DFT-HSE06 gives tetragonal Sc<sub>4</sub>TiCd<sub>5</sub> (space group P4/mmm) a density of states within about 0.2 eV of the Fermi level of 0.532 states/eV per atom, a spin polarisation near the Fermi level of -4.52 % and a largest spin moment on one atom of 1.181 μB. OFR2 predicts that hexagonal Sc<sub>2</sub>GeN (space group P6<sub>3</sub>/mmc) has a density of states within about 0.2 eV of the Fermi level of 0.284 states/eV per atom. DFT-PBEsol predicts that AgHgCdSiS4 (space group I-4, no. 82) has a density of states within about 0.2 eV of the Fermi level of 0.521 states/eV per atom. DFT-PBEsol predicts that orthorhombic Y<sub>2</sub>FeC (space group Immm) has a density of states within about 0.2 eV of the Fermi level of 0.806 states/eV per atom, a mean Fermi velocity of 2.938 10⁵ m/s, a spin polarisation near the Fermi level of 6.51 % and a largest spin moment on one atom of 0.862 μB. r²SCAN+D3(BJ) gives monoclinic NbMoWSSe<sub>5</sub> (space group Cm) a density of states within about 0.2 eV of the Fermi level of 0.344 states/eV per atom. LDA (VWN) gives hexagonal FeCoSi (space group P6<sub>3</sub>/mmc) a density of states within about 0.2 eV of the Fermi level of 1.145 states/eV per atom, a spin polarisation near the Fermi level of -38.20 % and a largest spin moment on one atom of 1.675 μB. PBEsol+SOC predicts that KNdO2 (space group R-3m) (+1.5% biaxial strain in the (10-10) plane) has a density of states within about 0.2 eV of the Fermi level of 1.157 states/eV per atom, a largest spin moment on one atom of 2.806 μB and a largest orbital moment on one atom, in size of 1.969 μB. DFT-r2SCAN predicts that V3FeAl2C2 (space group P3m1) (-1% biaxial strain in the (0001) plane) has a density of states within about 0.2 eV of the Fermi level of 0.430 states/eV per atom, a spin polarisation near the Fermi level of -25.88 %, a largest spin moment on one atom of 1.872 μB, an energy relative to the unstrained cell of 2.735 meV/atom and a mean in-plane stress, positive in tension of -3.692 GPa. DFT-HSE06 predicts that orthorhombic SrRuN<sub>3</sub> (space group Cmcm) has a density of states within about 0.2 eV of the Fermi level of 0.305 states/eV per atom. HISS gives Au5Zn4Ge (space group P4/mmm) (at 16 GPa) a density of states within about 0.2 eV of the Fermi level of 0.178 states/eV per atom. vdW-DF3-opt1 gives A15-type V<sub>3</sub>Ge a density of states within about 0.2 eV of the Fermi level of 1.571 states/eV per atom. TPSS gives hexagonal NbTe (space group P6<sub>3</sub>/mmc) (ε<sub>biax</sub> = -1% in the (11-20) plane) a density of states within about 0.2 eV of the Fermi level of 0.454 states/eV per atom and a mean Fermi velocity of 4.199 10⁵ m/s. WC gives La4ZnAg2Ga (space group R-3m) a density of states within about 0.2 eV of the Fermi level of 1.148 states/eV per atom. vdW-DF3-opt2 predicts that rock-salt CdTe (space group Fm-3m) (+0.75% biaxial strain in the (111) plane) has a density of states within about 0.2 eV of the Fermi level of 0.488 states/eV per atom, a mean Fermi velocity of 5.526 10⁵ m/s, an energy relative to the unstrained cell of 0.468 meV/atom and a mean in-plane stress, positive in tension of 0.490 GPa. DFT-PBEsol predicts that trigonal Ni<sub>3</sub>Zn<sub>2</sub>Sn (space group P-3m1) ([11-20], [0001] shear strain component = +3.6%) has a density of states within about 0.2 eV of the Fermi level of 0.504 states/eV per atom, an energy relative to the unstrained cell of 1.909 meV/atom and a shear stress of 1.333 GPa. SCAN predicts that cubic HfPdRuGa (space group F-43m) has a density of states within about 0.2 eV of the Fermi level of 0.631 states/eV per atom and a mean Fermi velocity of 4.225 10⁵ m/s. BLYP predicts that hexagonal MnGa<sub>2</sub>Al<sub>6</sub> (space group P-62m) (under uniaxial strain of -1% in the [0001] direction) has a density of states within about 0.2 eV of the Fermi level of 0.302 states/eV per atom. mBEEF predicts that rhombohedral In<sub>2</sub>Cu<sub>3</sub> (space group R-3m) has a density of states within about 0.2 eV of the Fermi level of 0.346 states/eV per atom. WC gives hcp Cu (space group P6<sub>3</sub>/mmc) a density of states within about 0.2 eV of the Fermi level of 0.323 states/eV per atom and a mean Fermi velocity of 10.00 10⁵ m/s. WC predicts that cubic TaIr<sub>2</sub> (space group Fd-3m) (at the lattice parameters of TaCo<sub>2</sub>) has a density of states within about 0.2 eV of the Fermi level of 0.849 states/eV per atom. DFT-r2SCAN gives tetragonal Sc<sub>2</sub>Pd<sub>2</sub>Pb (space group P4/mbm) (ε<sub>biax</sub> = -3% in the (110) plane) (remark: doubtful) a density of states within about 0.2 eV of the Fermi level of 0.399 states/eV per atom. BEEF-vdW predicts that orthorhombic TiZrNiSi<sub>3</sub> (space group Amm2) has a density of states within about 0.2 eV of the Fermi level of 0.596 states/eV per atom. DFT-r2SCAN gives orthorhombic Ir<sub>2</sub>AgRu<sub>4</sub> (space group Imm2) a density of states within about 0.2 eV of the Fermi level of 0.934 states/eV per atom. PBEsol+SOC gives rhombohedral Zr<sub>2</sub>AlB (space group R-3m) a density of states within about 0.2 eV of the Fermi level of 0.586 states/eV per atom and a mean Fermi velocity of 3.824 10⁵ m/s. DFT (LDA) predicts that rhombohedral Cd<sub>3</sub>SnSeTe<sub>3</sub> (space group R3m) has a density of states within about 0.2 eV of the Fermi level of 0.208 states/eV per atom. vdW-DF2 gives orthorhombic Co<sub>3</sub>Cu<sub>3</sub>Bi<sub>2</sub> (space group Amm2) (at the lattice parameters of Co<sub>3</sub>Cu<sub>3</sub>Sn<sub>2</sub>) a density of states within about 0.2 eV of the Fermi level of 0.911 states/eV per atom, a spin polarisation near the Fermi level of -41.10 % and a largest spin moment on one atom of 1.000 μB. DFT-r2SCAN predicts that tetragonal Yb<sub>2</sub>Eu<sub>2</sub>Bi<sub>2</sub>O (space group I4/mmm) (remark: doubtful: the average over energy may be far from the value at the Fermi level itself, and can even change the other way) has a density of states within about 0.2 eV of the Fermi level of 0.536 states/eV per atom. vdW-DF-cx predicts that trigonal NaLiVF<sub>6</sub> (space group P312) has a density of states within about 0.2 eV of the Fermi level of 0.839 states/eV per atom, a spin polarisation near the Fermi level of 100 % and a largest spin moment on one atom of 0.944 μB. TPSS predicts that orthorhombic WAs (space group Pnma) has a density of states within about 0.2 eV of the Fermi level of 0.457 states/eV per atom. DFT-r2SCAN predicts that orthorhombic NiAgCu<sub>6</sub> (space group Pmm2) has a density of states within about 0.2 eV of the Fermi level of 0.381 states/eV per atom. DFT (LDA) predicts that rhombohedral NbSnPtS<sub>6</sub> (space group R3) has a density of states within about 0.2 eV of the Fermi level of 0.437 states/eV per atom. DFT-r2SCAN gives orthorhombic Mn<sub>3</sub>Ga<sub>4</sub> (space group Immm) a density of states within about 0.2 eV of the Fermi level of 0.439 states/eV per atom, a spin polarisation near the Fermi level of -23.27 % and a largest spin moment on one atom of 3.775 μB.